Simulation summary

With r²SCAN, we obtain for the (101̄1) face of sudburyite (palladium monoantimonide) an E_surf of 0.78 J/m^2. Calculations on the (103) face of copper zinc aluminum selenide (CuZn₂AlSe₄) in #82 with r2SCAN+rVV10 yield an E_surf of 0.69 J/m^2. With r²SCAN, we obtain for the (211) surface of SrAu4Cd2 in I4/mmm an E_surf of 0.78 J/m^2. With r²SCAN, we obtain for the (0001) face of gallium aluminum oxide (GaAl₃O₆) in #148 an E_surf of 1.52 J/m^2. Calculations on the intermetallic Co₂Sn₁₃(201̄) surface in #2 (non-spin-polarized) with r²SCAN yield an E_surf of 0.56 J/m^2. With r²SCAN, we obtain for the (107) face of barium lanthanum oxide (BaLa₂O₂) in #139 an E_surf of 0.49 J/m^2. Calculations on the intermetallic CeIn₃(211) surface in #221 with r²SCAN yield an E_surf of 0.88 J/m^2. With r²SCAN, we obtain for the (031) face of trinickel boride (Ni₃B) in #62 (non-spin-polarized) an E_surf of 2.50 J/m^2. Calculations on the Rh₃BSb(101̄0) surface in #176 with r²SCAN yield an E_surf of 1.54 J/m^2. With r²SCAN, we obtain for the (112̄0) face of lithium lead fluoride (LiPbF₃) in #161 an E_surf of 0.51 J/m^2. With r²SCAN, we obtain for the (021) face of barium tungsten nitride (Ba₃WN₄) in #61 an E_surf of 0.58 J/m^2. Calculations on the intermetallic Cr₂Ir(311) surface in #227 (non-spin-polarized) with r²SCAN yield an E_surf of 3.24 J/m^2. Calculations on the (001) surface of LaBi in Fm-3m with r²SCAN yield an E_surf of 0.51 J/m^2. With r²SCAN, we obtain for the Zn₁₆Si₁₆Sb₃₁N(010) surface in #5 (remark: may be polar) an E_surf of 0.70 J/m^2. With r²SCAN, we obtain for the tetragonal inverse spinel zinc orthogermanate(110) surface an E_surf of 1.19 J/m^2. Calculations on the (311) face of gallium aluminum antimonide (Ga₇AlSb₈) in #216 with r2SCAN+rVV10 yield an E_surf of 0.77 J/m^2. Calculations on the (11-1) surface of Ba9Nb10O30 in P-1 with r²SCAN yield an E_surf of 1.33 J/m^2. With r²SCAN, we obtain for the intermetallic WAl(210) surface in #227 an E_surf of 2.60 J/m^2. Calculations on the (10-10) surface of Tm3Mg2Al in P-3m1 with r²SCAN yield an E_surf of 1.31 J/m^2. With r²SCAN, we obtain for the (100) surface of Ca4Zr3O10 in Pbca an E_surf of 1.22 J/m^2. Calculations on the (101̄4) face of potassium holmium telluride (KHoTe₂) in #166 with r2SCAN+rVV10 yield an E_surf of 0.41 J/m^2. Calculations on the (210) face of thorium dodecaboride (ThB₁₂) in #225 with r2SCAN+rVV10 yield an E_surf of 3.16 J/m^2. With r²SCAN, we obtain for the (101̄2) face of scandium silicide (Sc₅Si₃) in #193 an E_surf of 1.42 J/m^2. With GGA-PBEsol, we obtain for the intermetallic Hf₅NiSn₃(0001) surface in #193 (non-spin-polarized) (remark: perhaps lowered by a distortion) an E_surf of 1.69 J/m^2.